{"compound": "wurtzite GaN", "space_group": "P63mc", "system": "Mn on Ga's site, charge -1, spin 5/2, about C3v symmetry, nucleus: Mn with 4 N at 2.07 to 2.08 Å, part of the defect and with the most spin", "method": "HSE06", "remark": "not checked against measurements", "e²Qq/h (⁵⁵Mn) [MHz]": 0.95}